{"compound": "Y2Ni2Sn", "space_group": "Immm", "system": "(013) face, ISPIN = 1", "method": "DFT (r2SCAN)", "work function φ [eV]": 3.6}